Q: What does HSE06@PBE give for monoclinic BaSrIn$_{2}$O$_{5}$ [Cc] (under uniaxial strain of +1.5% in the [100] direction, other dimensions fixed)?
A: The computed direct gap E$_{g}$,dir is 2.157 eV.

Task: estimate the PBEsol+D3(BJ) result for orthorhombic SnO (stannous oxide) [Pmn2$_{1}$] (-1% [001] uniaxial strain) (remark: doubtful: it relaxed to a cell whose proportions differ from the given one's by over 8%).
Answer: computed direct gap E$_{g}$,dir 1.354 eV
As measured, unstrained SnO (P4/nmm) has a smallest direct gap of 2.27 eV.